{"formula": "MoSiSb", "sg": "I4mm, tetragonal", "xc": "DFT (PBEsol)", "lowest zone-center optical phonon frequency (negative if imaginary) [cm-1]": 145.3, "phonon-limited basal-plane resistivity at 300 K [micro-ohm cm]": 22.41, "phonon-limited electrical resistivity ρ_c at 300 K [micro-ohm cm]": 14.09, "electron-phonon coupling constant λ": 0.587, "electron mean free path (EMFP) at 300 K [nm]": 5.961}
{"formula": "MoAsP", "sg": "C2/m, monoclinic", "xc": "r2SCAN meta-GGA", "remark": "without LO-TO splitting", "ω_max(Γ) [cm-1]": 348}
{"formula": "CrCo2Ni2", "sg": "C2/m", "xc": "PBEsol+DMFT", "largest long-lived d-shell local moment in the paramagnetic state [μB]": 1.013, "largest instantaneous d-shell magnetic moment [μB]": 2.394, "quasiparticle mass enhancement": 1.978}
{"formula": "Cs2BaCl4", "sg": "I4/mmm, tetragonal", "xc": "HSE06 hybrid DFT", "CBM effective mass [mₑ]": 0.46}
{"formula": "BaGe2", "sg": "P-3m1", "case": "on the lattice of BaSi2", "xc": "DFT-LDA", "lowest zone-center optical phonon frequency (negative if imaginary) [cm-1]": 123.4}
{"formula": "CoTaO3", "sg": "R-3, rhombohedral", "case": "lattice parameters set to CoVO3 values", "xc": "HSE06 hybrid DFT", "magnetic moment [μB per atom]": 0.40}
{"formula": "As2Se3", "sg": "C2/m", "xc": "DFT-LDA", "calculated smallest direct gap [eV]": 0.564, "measured": "As2Se3 (phase not stated): smallest direct gap 2.0 eV (single crystal, 300 K, optical absorption)"}
{"formula": "Sr2PdPtCd6", "sg": "Amm2", "xc": "optB88-vdW", "remark": "doubtful", "DOS within ~0.2 eV of E_F [states/eV per atom]": 0.500}
{"formula": "Ca4NBiTe", "sg": "Cmcm, orthorhombic", "xc": "DFT (PBEsol)", "remark": "without LO-TO splitting", "ω_max(Γ) [cm-1]": 444}
{"formula": "SnGe3S4", "sg": "P3m1", "xc": "r²SCAN+rVV10", "remark": "doubtful: it relaxed to a cell whose proportions differ from the given one's by over 8%", "volume per atom [Å3/atom]": 24.7}
{"formula": "MoTiSiGe3", "sg": "C2, monoclinic", "xc": "DFT (PBEsol)", "volume per atom [Å3/atom]": 14.8}
{"formula": "LiTlBr2", "sg": "Cmcm, orthorhombic", "xc": "r2SCAN meta-GGA", "harmonic mean of the directional hole effective masses [mₑ]": 0.736}
{"formula": "gallium antimonate (GaSbO4)", "sg": "F-43m, cubic", "xc": "HSE06 hybrid DFT", "calculated band-gap energy [eV]": 3.94}
{"formula": "LiNbO3-type zinc metatitanate", "case": "biaxially strained by +1.5% in the (0001) plane", "xc": "DFT-LDA", "strain energy E_s [meV atom⁻¹]": 5.239, "average in-plane stress (tensile positive) [GPa]": 5.874}
{"formula": "2H-NbSe2", "sg": "P63/mmc", "case": "+4.5% biaxial strain in the (0001) plane, other dimensions held", "xc": "GFN1-xTB (tight binding)", "remark": "without LO-TO splitting", "ω_max(Γ) [cm-1]": 230}
{"formula": "MgAgAs", "sg": "P4/nmm, tetragonal", "xc": "r2SCAN meta-GGA", "lowest zone-center optical phonon frequency (negative if imaginary) [cm-1]": 55.96}
{"formula": "HfPd2P2", "sg": "P-3m1, trigonal", "xc": "PET-OMat-S (machine-learned potential)", "volume per atom [Å3/atom]": 16.5}
{"formula": "Pt5SnP", "sg": "P4/mmm, tetragonal", "xc": "vdW-DF3-opt1", "DOS within ~0.2 eV of E_F [states/eV per atom]": 0.365}
{"formula": "TaRuNiAl", "sg": "P4mm, tetragonal", "xc": "DFT (PBEsol)", "calculated band-gap energy [eV]": 0.00}
{"formula": "BaMn2Bi2O", "sg": "P4/mmm, tetragonal", "xc": "AM05", "DOS within ~0.4 eV of E_F [states/eV per atom]": 0.549, "largest single-site spin moment (m_max) [μB]": 3.345}
{"formula": "Cu2TlBSe4", "sg": "I-4, tetragonal", "xc": "DFT (PBEsol)", "remark": "without LO-TO splitting", "ω_max(Γ) [cm-1]": 518}
{"formula": "HfN", "sg": "P63/mmc", "case": "on the lattice of NbN", "xc": "DFT (PBEsol)", "DOS within ~0.2 eV of E_F [states/eV per atom]": 0.285, "average electron speed at the Fermi level [10⁵ m/s]": 5.695}
{"formula": "AgCr4NiTe8", "sg": "F-43m", "xc": "OFR2", "remark": "doubtful: it includes the strain energy of another functional's geometry", "E_f [eV atom⁻¹]": -0.27}
{"formula": "CaYZn4", "sg": "F-43m, cubic", "xc": "N12", "calculated band-gap energy [eV]": 0.00}
{"formula": "SiSb2Se4", "sg": "R-3m, rhombohedral", "xc": "rev-vdW-DF2", "lowest zone-center optical phonon frequency (negative if imaginary) [cm-1]": 24.20}
{"formula": "CaZn7S5Se3", "sg": "P3m1, trigonal", "xc": "DFT (PBEsol)", "E_f [eV atom⁻¹]": -0.85}
{"formula": "L12 yttrium trialuminide", "xc": "HSE06 hybrid DFT", "volume per atom [Å3/atom]": 19.1}
{"formula": "PtZn2Cu4", "sg": "I4/mmm", "xc": "r2SCAN meta-GGA", "volume per atom [Å3/atom]": 13.9}
{"formula": "Ta3PtN", "sg": "Pmmm", "case": "on the lattice of V3PtN", "xc": "DFT (PBEsol)", "DOS within ~0.2 eV of E_F [states/eV per atom]": 0.575}
{"formula": "Mg2HfZrN4", "sg": "P2/m, monoclinic", "xc": "PBEsol on HSE06 bands+SOC", "remark": "doubtful", "spherically averaged electron mobility μ_n (300 K) [cm2/V·s]": 255.9, "electron mobility μ_n (avg. in strained plane, T = 300 K) [cm2/V·s]": 264.7, "electron drift mobility at 300 K, perpendicular to the strain plane [cm2/V·s]": 238.2, "directionally averaged hole mobility at 300 K [cm2/V·s]": 76.26, "μ_h (strain-plane average, 300 K) [cm2/V·s]": 69.35, "component of the hole mobility tensor normal to the strained plane at 300 K [cm2/V·s]": 90.08}
{"formula": "RbNaO6", "sg": "C2/m, monoclinic", "xc": "HSE06 hybrid DFT", "volume per atom [Å3/atom]": 15.8}
{"formula": "Sr3Al2As4", "sg": "C2/c, monoclinic", "case": "biaxially strained by +1.5% in the (100) plane", "xc": "PET-OMat-S (machine-learned potential)", "volume per atom [Å3/atom]": 28.0}